Computed values

1. Rb2CeTbSe4 [P2/m]: r2SCAN+rVV10 shifted to the HSE06 gap (remark: 4f levels left out) threshold energy for direct absorption of 1 per micrometer 2.94 eV, computed absorption edge offset above E_g 0.16 eV, threshold energy for direct absorption of 10 per micrometer 4.89 eV, direct absorption coefficient at 589 nm 0.00 per μm, ideal solar cell efficiency for a 0.5 μm thick absorber with direct absorption only 3.3 %
2. Na4Ce3PmS8 [R-3m]: r2SCAN shifted to the HSE06 gap (remark: 4f levels left out) threshold energy for direct absorption of 1 per micrometer 2.90 eV, computed absorption edge offset above E_g 0.06 eV, threshold energy for direct absorption of 10 per micrometer 5.34 eV, direct absorption coefficient at 589 nm 0.00 per μm, ideal solar cell efficiency for a 0.5 μm thick absorber with direct absorption only 5.2 %
3. AgNpBr4 [P2/m, monoclinic]: r2SCAN+rVV10 shifted to the HSE06 gap threshold energy for direct absorption of 1 per micrometer 3.06 eV, computed absorption edge offset above E_g 0.09 eV, threshold energy for direct absorption of 10 per micrometer 3.12 eV, direct absorption coefficient at 589 nm 0.00 per μm, ideal solar cell efficiency for a 0.5 μm thick absorber with direct absorption only 3.8 %
4. RbCeSeS [R3m, rhombohedral]: r2SCAN+rVV10 shifted to the HSE06 gap threshold energy for direct absorption of 1 per micrometer 3.08 eV, computed absorption edge offset above E_g 0.01 eV, threshold energy for direct absorption of 10 per micrometer 5.23 eV, direct absorption coefficient at 589 nm 0.00 per μm, ideal solar cell efficiency for a 0.5 μm thick absorber with direct absorption only 3.0 %
5. Na2CeYF8 [I-4m2]: r2SCAN+U shifted to the HSE06 gap threshold energy for direct absorption of 1 per micrometer 6.43 eV, computed absorption edge offset above E_g 1.70 eV, threshold energy for direct absorption of 10 per micrometer 10.35 eV, direct absorption coefficient at 589 nm 0.00 per μm, ideal solar cell efficiency for a 0.5 μm thick absorber with direct absorption only 0.0 %
6. HgCrF6 [P-1, triclinic]: r2SCAN+U shifted to the HSE06 gap threshold energy for direct absorption of 1 per micrometer 3.02 eV, computed absorption edge offset above E_g 0.10 eV, threshold energy for direct absorption of 10 per micrometer 3.28 eV, direct absorption coefficient at 589 nm 0.00 per μm, ideal solar cell efficiency for a 0.5 μm thick absorber with direct absorption only 3.2 %
7. AgMo(SO4)2 [C2/m, monoclinic]: r2SCAN+U shifted to the HSE06 gap threshold energy for direct absorption of 1 per micrometer 4.05 eV, computed absorption edge offset above E_g 0.14 eV, threshold energy for direct absorption of 10 per micrometer 4.37 eV, direct absorption coefficient at 589 nm 0.00 per μm, ideal solar cell efficiency for a 0.5 μm thick absorber with direct absorption only 0.0 %
8. double perovskite La2CoFeO6 [P21/c]: r2SCAN+U shifted to the HSE06 gap threshold energy for direct absorption of 1 per micrometer 3.54 eV, computed absorption edge offset above E_g 0.61 eV, threshold energy for direct absorption of 10 per micrometer 3.80 eV, direct absorption coefficient at 589 nm 0.00 per μm, ideal solar cell efficiency for a 0.5 μm thick absorber with direct absorption only 1.0 %
9. CaCuPtO4 [C2/c]: r2SCAN shifted to the HSE06 gap threshold energy for direct absorption of 1 per micrometer 3.20 eV, computed absorption edge offset above E_g 0.16 eV, threshold energy for direct absorption of 10 per micrometer 3.32 eV, direct absorption coefficient at 589 nm 0.00 per μm, ideal solar cell efficiency for a 0.5 μm thick absorber with direct absorption only 2.7 %
10. Cs2Hg2NiBr8 [C2/m, monoclinic]: r2SCAN+U+rVV10 shifted to the HSE06 gap threshold energy for direct absorption of 1 per micrometer 3.38 eV, computed absorption edge offset above E_g 0.42 eV, threshold energy for direct absorption of 10 per micrometer 3.85 eV, direct absorption coefficient at 589 nm 0.00 per μm, ideal solar cell efficiency for a 0.5 μm thick absorber with direct absorption only 1.8 %
11. CeMnInCl6 [P-31c, trigonal]: r2SCAN+U+rVV10 shifted to the HSE06 gap threshold energy for direct absorption of 1 per micrometer 5.04 eV, computed absorption edge offset above E_g 1.05 eV, threshold energy for direct absorption of 10 per micrometer 6.73 eV, direct absorption coefficient at 589 nm 0.00 per μm, ideal solar cell efficiency for a 0.5 μm thick absorber with direct absorption only 0.0 %
12. cobalt trifluoride [P3_121, trigonal]: r2SCAN+U shifted to the HSE06 gap threshold energy for direct absorption of 1 per micrometer 4.32 eV, computed absorption edge offset above E_g 0.04 eV, threshold energy for direct absorption of 10 per micrometer 4.72 eV, direct absorption coefficient at 589 nm 0.00 per μm, ideal solar cell efficiency for a 0.5 μm thick absorber with direct absorption only 0.0 %